Simulation summary

2H-SiC (B4-type starting model) was studied in PET-MAD-S 1.6 (machine-learned potential), where its incompressibility equals 206 GPa. When SiC (β (cubic), F-43m) is measured, the bulk modulus is 224 GPa.
ZrTi3O8 (space group Cmmm) was studied in GFN1-xTB (tight binding), where its theoretical minimum direct energy gap equals 1.616 eV.
Within PET-MAD-S 1.6 (machine-learned potential), TiHfCN (space group Cm) is found to have a formation energy from the elements of -1.56 eV per atom.
Within PET-OMat-S (machine-learned potential), ZrWN$_2$ (space group Imm2) is found to have a lowest Γ-point phonon frequency excluding acoustic modes (imaginary reported as negative) of 212.6 cm-1.
Within PBE, Ti3Co3Ge2Si (space group P-6) is found to have a volume of 13.6 Å³/atom.
Within revPBE, GeSi2 (space group P3m1) (-2.4% biaxial strain in the (11-20) plane) (remark: without LO-TO splitting) is found to have a highest Γ-point phonon frequency of 493 cm-1.
Within LDA, InCuAl$_2$O$_4$ (space group P$\bar{6}$m2) (fixed InCuGa$_2$O$_4$ cell) (remark: without LO-TO splitting) is found to have a highest Γ-point phonon frequency of 728 cm-1.
Within PBE, CoNi$_2$Cu$_2$ (space group R3m) (+0.5% biaxial strain parallel to (0001)) is found to have a volume of 11.4 Å³/atom.